| compound | symmetry | system | method | remark | result |
|---|---|---|---|---|---|
| trigonal NbPt2Se3Te3 | No. 156 | - | PBEsol+DMFT | - | largest paramagnetic-state d-shell local moment at long times 0.373 μ_B; maximum short-time (τ = 0) d-shell moment 1.792 μ_B; effective mass enhancement 1.193 |
| tetragonal Co2LiSbSe4 | No. 121 | -1.5% biaxial strain in the (001) plane | PBEsol+DMFT | - | largest paramagnetic-state d-shell local moment at long times 1.188 μ_B; maximum short-time (τ = 0) d-shell moment 1.756 μ_B; effective mass enhancement 2.826 |
| monoclinic Hf2N4NbV | No. 8 | - | PBEsol+DMFT | - | largest paramagnetic-state d-shell local moment at long times 0.446 μ_B; maximum short-time (τ = 0) d-shell moment 1.772 μ_B; effective mass enhancement 1.496 |
| trigonal Mo2Se2Te4V | No. 156 | on the lattice of HfMo2Se2Te4 | PBEsol+DMFT | - | largest paramagnetic-state d-shell local moment at long times 0.933 μ_B; maximum short-time (τ = 0) d-shell moment 2.023 μ_B; effective mass enhancement 1.732 |
| Ru3Cu4 | R3m | - | PBEsol+DMFT | - | largest paramagnetic-state d-shell local moment at long times 0.330 μ_B; maximum short-time (τ = 0) d-shell moment 1.581 μ_B; effective mass enhancement 1.233 |
| tetragonal Co2RhSc3 | No. 139 | I4/mmm order with 67% unlike pairs | PBEsol+DMFT | - | largest paramagnetic-state d-shell local moment at long times 0.224 μ_B; maximum short-time (τ = 0) d-shell moment 1.417 μ_B; effective mass enhancement 1.387 |
| monoclinic CoPtSn | No. 12 | on the lattice of PtCoGa | PBEsol+DMFT | - | largest paramagnetic-state d-shell local moment at long times 0.563 μ_B; maximum short-time (τ = 0) d-shell moment 1.421 μ_B; effective mass enhancement 1.726 |
| rhombohedral Fe6InSi | No. 166 | - | PBEsol+DMFT | - | largest paramagnetic-state d-shell local moment at long times 2.290 μ_B; maximum short-time (τ = 0) d-shell moment 2.578 μ_B |
| monoclinic FeSbTe | No. 14 | +0.75% uniaxial strain along [100] | PBEsol+DMFT | - | largest paramagnetic-state d-shell local moment at long times 0.073 μ_B; maximum short-time (τ = 0) d-shell moment 1.653 μ_B |
| MnNi2Ga | P4/mmm | - | PBEsol+DMFT | - | largest paramagnetic-state d-shell local moment at long times 3.384 μ_B; maximum short-time (τ = 0) d-shell moment 3.560 μ_B |
| monoclinic Ag5CoFe3Ni | No. 6 | - | PBEsol+DMFT | - | largest paramagnetic-state d-shell local moment at long times 2.673 μ_B; maximum short-time (τ = 0) d-shell moment 2.802 μ_B |
| orthorhombic Fe7Ti2 | No. 69 | - | PBEsol+DMFT | - | largest paramagnetic-state d-shell local moment at long times 1.079 μ_B; maximum short-time (τ = 0) d-shell moment 2.058 μ_B; effective mass enhancement 2.251 |
| ZrNbPt12Sb2 | I4/mmm | - | PBEsol+DMFT | - | largest paramagnetic-state d-shell local moment at long times 0.146 μ_B; maximum short-time (τ = 0) d-shell moment 1.704 μ_B; effective mass enhancement 1.016 |
| trigonal C2In2TiZr3 | No. 156 | - | PBEsol+DMFT | - | largest paramagnetic-state d-shell local moment at long times 0.043 μ_B; maximum short-time (τ = 0) d-shell moment 1.548 μ_B; effective mass enhancement 1.035 |
| γ′-Co4N | - | - | PBEsol+DMFT | - | largest paramagnetic-state d-shell local moment at long times 1.728 μ_B; maximum short-time (τ = 0) d-shell moment 1.916 μ_B |
| rhombohedral GeNiO3 | No. 148 | R-3 order with 62% unlike pairs | PBEsol+DMFT | not the ground state | largest paramagnetic-state d-shell local moment at long times 1.876 μ_B; maximum short-time (τ = 0) d-shell moment 1.910 μ_B |
| tetragonal NbSeSi | No. 129 | -1.6% biaxial strain in the (001) plane | PBEsol+DMFT | - | largest paramagnetic-state d-shell local moment at long times 0.077 μ_B; maximum short-time (τ = 0) d-shell moment 1.704 μ_B; effective mass enhancement 1.092 |
| orthorhombic HfNTi2 | No. 36 | - | PBEsol+DMFT | - | largest paramagnetic-state d-shell local moment at long times 0.146 μ_B; maximum short-time (τ = 0) d-shell moment 1.613 μ_B; effective mass enhancement 1.170 |
| Y3FeInS7 | P63 | on the lattice of La3FeInS7 | PBEsol+DMFT | - | largest paramagnetic-state d-shell local moment at long times 3.738 μ_B; maximum short-time (τ = 0) d-shell moment 3.784 μ_B |
| orthorhombic CuFeSn | No. 63 | - | PBEsol+DMFT | - | largest paramagnetic-state d-shell local moment at long times 1.672 μ_B; maximum short-time (τ = 0) d-shell moment 2.247 μ_B; effective mass enhancement 4.267 |
| tetragonal CuMgSe4Zn2 | No. 121 | +2% uniaxial strain along [100] | PBEsol+DMFT | - | largest paramagnetic-state d-shell local moment at long times 0.048 μ_B; maximum short-time (τ = 0) d-shell moment 0.414 μ_B; effective mass enhancement 1.016 |
| tetragonal Al5NbPtRu5 | No. 119 | - | PBEsol+DMFT | - | largest paramagnetic-state d-shell local moment at long times 0.075 μ_B; maximum short-time (τ = 0) d-shell moment 1.652 μ_B; effective mass enhancement 1.109 |
| orthorhombic Co4Fe4NiPt | No. 38 | at 15 GPa | PBEsol+DMFT | - | largest paramagnetic-state d-shell local moment at long times 1.729 μ_B; maximum short-time (τ = 0) d-shell moment 2.328 μ_B |
| fct CoPt | - | +2.25% shear strain between [100] and [001] | PBEsol+DMFT | - | largest paramagnetic-state d-shell local moment at long times 1.410 μ_B; maximum short-time (τ = 0) d-shell moment 1.849 μ_B; effective mass enhancement 3.281 |
| cubic perovskite NiO3Sm | - | started as P4/mmm | PBEsol+DMFT | - | largest paramagnetic-state d-shell local moment at long times 0.437 μ_B; maximum short-time (τ = 0) d-shell moment 1.297 μ_B; effective mass enhancement 2.334 |
| tetragonal Mn3P | No. 82 | +1.6% uniaxial strain along [001], other dimensions held | PBEsol+DMFT | - | largest paramagnetic-state d-shell local moment at long times 0.783 μ_B; maximum short-time (τ = 0) d-shell moment 2.192 μ_B; effective mass enhancement 1.836 |
| trigonal Nb2Pt2Se5Te3 | No. 156 | - | PBEsol+DMFT | - | largest paramagnetic-state d-shell local moment at long times 0.366 μ_B; maximum short-time (τ = 0) d-shell moment 1.788 μ_B; effective mass enhancement 1.209 |
| TaFeAgO6 | P312 | - | PBEsol+DMFT | - | largest paramagnetic-state d-shell local moment at long times 2.862 μ_B; maximum short-time (τ = 0) d-shell moment 3.140 μ_B |
| cubic FeIr3 | No. 221 | +1.5% biaxial strain in the (111) plane | PBEsol+DMFT | - | largest paramagnetic-state d-shell local moment at long times 0.972 μ_B; maximum short-time (τ = 0) d-shell moment 2.110 μ_B; effective mass enhancement 1.493 |
| monoclinic NiP3Si2 | No. 9 | - | PBEsol+DMFT | - | largest paramagnetic-state d-shell local moment at long times 0.139 μ_B; maximum short-time (τ = 0) d-shell moment 0.987 μ_B; effective mass enhancement 1.272 |
| tetragonal Fe2MnNi2Pt | No. 99 | - | PBEsol+DMFT | - | largest paramagnetic-state d-shell local moment at long times 3.394 μ_B; maximum short-time (τ = 0) d-shell moment 3.586 μ_B |
| orthorhombic O8Ti3V | No. 71 | +0.75% biaxial strain in the (100) plane | PBEsol+DMFT | - | largest paramagnetic-state d-shell local moment at long times 0.967 μ_B; maximum short-time (τ = 0) d-shell moment 1.541 μ_B |